Simulation summary

- bare Mo(110), reaction MoF6 → MoF4* + F* + F* at a full inhibitor layer of butanethiol (bound by BuSH → C4H9S* + ½ H2; 5.9 per nm²), 1.54 nm² cell: r2SCAN+rVV10 (remark: the inhibitors move aside, over an unknown barrier) shortest of the 3 reacting Mo–F distances at the transition state 1.95 Å, longest reacting Mo–F distance at the TS (of 3) 2.94 Å, transition-state Mo–Mo separation at the reaction centre 4.58 Å
- W (110), bare, reaction MoF6 → MoF5* + F* at a full inhibitor layer of aniline (bound by aniline → C6H6N* + ½ H2; 2.7 per nm²), less one molecule per cell,, 1.48 nm² supercell: r2SCAN+rVV10 (remark: an unconfirmed saddle) Mo–F distance between the reacting atoms in the transition state 2.59 Å, Mo–W distance between the reacting atoms in the transition state 2.91 Å, F–W distance between the reacting atoms in the transition state 2.28 Å